Compound & System & Method & Remark & 0 K thermochemical threshold energy [eV] \\
\hline
formation of the PBr2⁺/O⁻ ion pair in electron collisions with free POBr2 molecules & - & ωB97M-V//ωB97X-D3(BJ) & not checked against measurements & 11.70 \\
gas-phase ion-pair formation e⁻ + W(CO)(PH3) → W(PH3)⁻ (rearranged) + CO⁺ + e⁻ & - & ωB97M-V//ωB97X-D3(BJ) & not checked against measurements & 13.40 \\
fragmentation of an isolated CH2(SiH3)2 molecule into CH2SiH3⁻ and SiH3 upon electron attachment & parent molecule: 1,3-disilapropane & CCSD(T)//ωB97X-D3(BJ) & not checked against measurements & 2.69 \\
reaction SiF3(OSiH3)(g) + e⁻ → SiF2(OSiH3)(g) + F⁻(g) & - & PBE0-D3(BJ)//ωB97X-D3(BJ) & not checked against measurements & 3.55 \\
gas-phase dissociative ionization e⁻ + MoF5(SMe) → MoF5 + SMe⁺ + 2 e⁻ & - & PBE0-D3(BJ)//ωB97X-D3(BJ) & not checked against measurements & 10.44 \\
gas-phase dissociative ionization e⁻ + Me2NNH2 → NMe2 + NH2⁺ + 2 e⁻ & parent molecule: 1,1-dimethylhydrazine & PBE0-D3(BJ)//ωB97X-D3(BJ) & - & 13.58 \\
the gas-phase dissociative electron attachment e⁻ + HfH2F → HfH2⁻ + F & - & CCSD(T)//ωB97X-D3(BJ) & not checked against measurements; a structure keeps a stray imaginary mode & 6.38 \\
formation of the CFI⁺/Br⁻ ion pair in electron collisions with free CFBrI molecules & - & CCSD(T)//ωB97X-D3(BJ) & not checked against measurements & 8.02 \\
the gas-phase ion-pair formation e⁻ + Bi(OMe) → Bi⁺ + OCH3⁻ + e⁻ & - & ωB97M-V//ωB97X-D3(BJ) & not checked against measurements; an atom's spin-orbit lowering may be too small & 7.92 \\
O atom elimination from FeOCl upon gas-phase electron capture to leave the FeCl⁻ anion & - & CCSD(T)//ωB97X-D3(BJ) & not checked against measurements; some of this molecule's thresholds have a large triples correction; a ground state's spin is unsure & 3.17 \\
the gas-phase dissociative ionization e⁻ + Hf(OiPr)4 → Hf(OiPr)3 + OiPr⁺ (rearranged) + 2 e⁻ & - & ωB97M-V//ωB97X-D3(BJ) & not checked against measurements & 10.78 \\
the gas-phase dissociative ionization e⁻ + Mo(PhEt)(CO)2 → Mo(CO)2 + PhEt⁺ + 2 e⁻ & PhEt: ethylbenzene & B2GP-PLYP-D3(BJ)//ωB97X-D3(BJ) & not checked against measurements; a ground state's spin is unsure & 12.09 \\
dissociative electron attachment to gas-phase AsO2(OH) forming OH⁻ and AsO2 & - & PBE0-D3(BJ)//ωB97X-D3(BJ) & not checked against measurements & 1.48 \\
gas-phase dissociative electron attachment e⁻ + SiF2(OtBu) → SiF(OtBu) + F⁻ & - & B2GP-PLYP-D3(BJ)//ωB97X-D3(BJ) & not checked against measurements & 1.17 \\
gas-phase dissociative electron attachment e⁻ + ZnH(NHtBu) → ZnH⁻ + NHtBu & - & B2GP-PLYP-D3(BJ)//ωB97X-D3(BJ) & not checked against measurements & 2.68 \\
gas-phase dissociative electron attachment e⁻ + MeCH=NH → HCNH⁻ + CH3 & parent molecule: ethanimine & r2SCAN-D4//ωB97X-D3(BJ) & not checked against measurements & 3.32 \\
dissociative ionization of gaseous SnH3(SiH3) by electron impact to give SnH3 + SiH3⁺ + 2 e⁻ & - & B2GP-PLYP-D3(BJ)//ωB97X-D3(BJ) & not checked against measurements & 10.87 \\
gas-phase ion-pair formation e⁻ + CH2OMe → HCHO⁺ + CH3⁻ + e⁻ & parent molecule: methoxymethyl radical & r2SCAN-D4//ωB97X-D3(BJ) & not checked against measurements & 11.12 \\
gas-phase dissociative ionization e⁻ + GaMe2(Me-amd) → GaMe2⁺ + Me-amd + 2 e⁻ & Me-amd: N,N'-dimethylacetamidinato & r2SCAN-D4//ωB97X-D3(BJ) & not checked against measurements & 9.96 \\
gas-phase dissociative ionization e⁻ + Mo(CO)4(PMe3) → Mo(CO)3(PMe3) + CO⁺ + 2 e⁻ & - & PBE0-D3(BJ)//ωB97X-D3(BJ) & not checked against measurements & 15.75 \\
reaction TiHCl(g) + e⁻ → TiCl(g) + H⁻(g) & - & CCSD(T)//ωB97X-D3(BJ) & not checked against measurements & 2.16 \\
the gas-phase dissociative electron attachment e⁻ + Ir(OMe)2 → Ir(OMe) + OCH3⁻ & - & B2GP-PLYP-D3(BJ)//ωB97X-D3(BJ) & not checked against measurements; a ground state's spin is unsure & 2.22 \\
electron-induced dipolar dissociation of gaseous ZrF(OH)2 into ZrF(OH)⁺ and OH⁻ & - & B2GP-PLYP-D3(BJ)//ωB97X-D3(BJ) & not checked against measurements & 10.69 \\
formation of the NbO(OH)⁺/O⁻ ion pair in electron collisions with free NbO2(OH) molecules & - & PBE0-D3(BJ)//ωB97X-D3(BJ) & not checked against measurements & 12.56 \\